Simulation summary

HfTiN2 in C2/m | PET-MAD-S 1.6 (machine-learned potential) | VRH shear modulus G: 141.5 GPa | isotropic Young's modulus in the Voigt–Reuss–Hill (VRH) scheme: 352.2 GPa | Hill-averaged Poisson ratio: 0.245 | longitudinal sound velocity vl (polycrystalline): 6.508 km/s | transverse elastic wave velocity in the polycrystal: 3.783 km/s | θD from the mean sound velocity: 567.4 K
LuOF in R-3m | DFT (PBEsol) | V/N: 12.6 Å³ per atom